We ran r2SCAN meta-GGA on an In atom (bonded to 5 O; 3.07 Å from the defect) at interstitial H (charge +1; as a hydroxyl; nearest metals Ga at 2.4 Å, Ga at 2.4 Å, Zn at 2.4 Å, Ga at 2.7 Å and Zn at 2.9 Å) in amorphous indium gallium zinc oxide with an atomic ratio of In:Ga:Zn = 1:2:1 (remark: such values missed their lab check, which had only other elements; a learned potential made the glass) and found that its ¹¹⁵In NQCC (C_Q) is -248 MHz and its EFG asymmetry parameter η is 0.74. When an In atom (bonded to 4 O at 1.99 to 2.09 Å) in amorphous indium gallium zinc oxide with an atomic ratio of In:Ga:Zn = 5:1:6 (defect-free, quenched sample 3) is calculated with r2SCAN meta-GGA (remark: such values missed their lab check, which had only other elements; a learned potential made the glass), the ¹¹⁵In NQCC (C_Q) is 327 MHz and the EFG asymmetry parameter η is 0.56. When an In atom (bonded to 5 O; 3.52 Å from the defect) at an O vacancy (charge 0; the missing O was bonded to 1 In and 2 Ga; nearest metals Ga at 2.0 Å, In at 2.0 Å, Ga at 2.7 Å, Ga at 3.2 Å and In at 3.5 Å) in amorphous indium gallium oxide with an atomic In:Ga ratio of 3:1 is calculated with HSE06 on r²SCAN geometries (remark: such values missed their lab check, which had only other elements; a learned potential made the glass), the ¹¹⁵In NQCC (C_Q) is -204 MHz. We ran LAK on r²SCAN geometries on an In atom (bonded to 6 O at 2.02 to 2.47 Å) in amorphous indium gallium zinc oxide with an atomic ratio of In:Ga:Zn = 3:1:1 (defect-free, quenched sample 1) (remark: such values missed their lab check, which had only other elements; a learned potential made the glass) and found that its ¹¹⁵In NQCC (C_Q) is -407 MHz. We ran r2SCAN meta-GGA on an In atom (bonded to 4 O; to 5 O without the defect; 2.59 Å from the defect) at an O vacancy holding one H (charge +1; as H on metal; the missing O was bonded to 3 In and 1 Zn; nearest metals Zn at 1.8 Å, In at 2.2 Å, In at 2.4 Å, In at 2.6 Å and In at 3.2 Å) in amorphous indium gallium zinc oxide with an atomic ratio of In:Ga:Zn = 2:1:2 (remark: such values missed their lab check, which had only other elements; a learned potential made the glass; the sign means little, as η is near 1) and found that its ¹¹⁵In NQCC (C_Q) is 235 MHz and its EFG asymmetry parameter η is 0.90. We ran r2SCAN meta-GGA on an In atom (bonded to 6 O; 2.73 Å from the defect) at interstitial H (charge -1; as a hydroxyl; nearest metals Zn at 2.4 Å, Zn at 2.6 Å, In at 2.7 Å, In at 2.7 Å and Zn at 2.8 Å) in amorphous indium gallium zinc oxide with an atomic ratio of In:Ga:Zn = 2:1:3 (remark: such values missed their lab check, which had only other elements; a learned potential made the glass; it may ionize in a larger cell; metals trap two of the electrons, and in HSE06 such forms are almost never as stable as charge +1; includes a lasting rearrangement of the glass) and found that its ¹¹⁵In NQCC (C_Q) is -301 MHz and its EFG asymmetry parameter η is 0.42. We ran HSE06 on r²SCAN geometries on an In atom (bonded to 5 O; 3.65 Å from the defect) at an O vacancy holding one H (charge +1; as H on metal; the missing O was bonded to 4 In; nearest metals In at 2.0 Å, In at 2.2 Å, In at 2.8 Å, In at 3.0 Å and In at 3.6 Å) in amorphous In-Zn oxide (In:Zn = 5:1) (remark: such values missed their lab check, which had only other elements; a learned potential made the glass) and found that its ¹¹⁵In NQCC (C_Q) is 213 MHz. We ran HSE06 on r²SCAN geometries on an In atom (bonded to 6 O; 3.83 Å from the defect) at an O vacancy holding one H (charge -1; as H on metal; the missing O was bonded to 2 In and 1 Ga; nearest metals Zn at 1.7 Å, In at 2.0 Å, In at 2.5 Å, Zn at 3.0 Å and Ga at 3.5 Å) in amorphous InGaZnO4 (cooled at 270 K/ps) (remark: such values missed their lab check, which had only other elements; a learned potential made the glass; it may ionize in a larger cell; metals trap two of the electrons, and in HSE06 such forms are almost never as stable as charge +1) and found that its ¹¹⁵In NQCC (C_Q) is 270 MHz. When an In atom (bonded to 6 O at 2.10 to 2.65 Å) in amorphous indium gallium zinc oxide with an atomic ratio of In:Ga:Zn = 2:1:1 (defect-free, quenched sample 6) is calculated with LAK on r²SCAN geometries (remark: such values missed their lab check, which had only other elements; a learned potential made the glass), the ¹¹⁵In NQCC (C_Q) is 254 MHz. We ran r2SCAN meta-GGA on an In atom (with a share of the trapped electrons; neighbours O at 2.15, 2.16, 2.30, 2.37 and 2.48 Å; nearest metal In at 2.82 Å; 2.36 Å from the defect) at interstitial H (charge -1; as a hydroxyl; nearest metals In at 2.4 Å, Zn at 2.5 Å, In at 2.5 Å, In at 2.8 Å and In at 2.9 Å) in amorphous indium gallium zinc oxide with an atomic ratio of In:Ga:Zn = 4:1:1 (remark: such values missed their lab check, which had only other elements; a learned potential made the glass; metals trap two of the electrons, and in HSE06 such forms are almost never as stable as charge +1; includes a lasting rearrangement of the glass) and found that its ¹¹⁵In NQCC (C_Q) is -281 MHz and its EFG asymmetry parameter η is 0.67. When an In atom (bonded to 6 O at 2.11 to 2.39 Å) in amorphous indium gallium zinc oxide with an atomic ratio of In:Ga:Zn = 5:1:3 (defect-free, quenched sample 4) is calculated with r2SCAN meta-GGA (remark: such values missed their lab check, which had only other elements; a learned potential made the glass), the ¹¹⁵In NQCC (C_Q) is -96 MHz and the EFG asymmetry parameter η is 0.55. We ran r2SCAN meta-GGA on an In atom (bonded to 5 O; to 6 O without the defect; 3.71 Å from the defect) at interstitial H (charge -1; as a hydroxyl; nearest metals Ga at 2.4 Å, Ga at 2.5 Å, Ga at 2.9 Å, In at 3.1 Å and Ga at 3.3 Å) in amorphous indium gallium zinc oxide with an atomic ratio of In:Ga:Zn = 1:4:1 (remark: such values missed their lab check, which had only other elements; a learned potential made the glass; metals trap two of the electrons, and in HSE06 such forms are almost never as stable as charge +1) and found that its ¹¹⁵In NQCC (C_Q) is 254 MHz and its EFG asymmetry parameter η is 0.76. When an In atom (bonded to 6 O and 1 H; to 6 O without the defect; 2.09 Å from the defect) at an O vacancy holding one H (charge -1; as H on metal; the missing O was bonded to 1 In and 3 Zn; nearest metals In at 1.4 Å, Zn at 1.8 Å, Zn at 2.1 Å, Zn at 2.7 Å and Zn at 3.3 Å) in amorphous indium zinc oxide with an atomic In:Zn ratio of 1:3 is calculated with HSE06 on r²SCAN geometries (remark: such values missed their lab check, which had only other elements; a learned potential made the glass; it may ionize in a larger cell; metals trap two of the electrons, and in HSE06 such forms are almost never as stable as charge +1), the ¹¹⁵In NQCC (C_Q) is 117 MHz. We ran r2SCAN meta-GGA on an In atom (bonded to 6 O at 2.06 to 2.36 Å) in amorphous indium gallium zinc oxide with an atomic ratio of In:Ga:Zn = 2:2:1 (defect-free, quenched sample 7) (remark: such values missed their lab check, which had only other elements; a learned potential made the glass; the sign means little, as η is near 1) and found that its ¹¹⁵In NQCC (C_Q) is -282 MHz and its EFG asymmetry parameter η is 0.91. When an In atom (bonded to 5 O and 1 H; to 6 O without the defect; 2.13 Å from the defect) at an O vacancy holding one H (charge +1; as H on metal; the missing O was bonded to 4 In; nearest metals In at 2.2 Å, In at 2.3 Å, In at 2.4 Å, In at 2.5 Å and In at 3.7 Å) in amorphous indium gallium oxide with an atomic In:Ga ratio of 1:1 is calculated with LAK on r²SCAN geometries (remark: such values missed their lab check, which had only other elements; a learned potential made the glass), the ¹¹⁵In NQCC (C_Q) is -270 MHz. When an In atom (bonded to 6 O; 3.59 Å from the defect) at interstitial H (charge -1; as a hydroxyl; nearest metals In at 2.6 Å, Zn at 2.7 Å, In at 2.8 Å, Zn at 2.8 Å and Zn at 2.9 Å) in amorphous indium zinc oxide with an atomic In:Zn ratio of 1:2 is calculated with HSE06 on r²SCAN geometries (remark: such values missed their lab check, which had only other elements; a learned potential made the glass; metals trap two of the electrons, and in HSE06 such forms are almost never as stable as charge +1; includes a lasting rearrangement of the glass), the ¹¹⁵In NQCC (C_Q) is 300 MHz.